Computed values

reduced-density amorphous InGaZnO4 (ρ = 5.24 g cm⁻³), In atom (bonded to 6 O; 3.08 Å from the defect) at interstitial H (charge -1; as a hydroxyl; nearest metals Ga at 2.4 Å, Zn at 2.5 Å, Zn at 2.5 Å, In at 2.6 Å and In at 3.1 Å)
functional: r²SCAN
remark: such values missed their lab check, which had only other elements; a learned potential made the glass; metals trap two of the electrons, and in HSE06 such forms are almost never as stable as charge +1; includes a lasting rearrangement of the glass
indium-115 quadrupolar coupling C_Q: -184 MHz
η (EFG): 0.82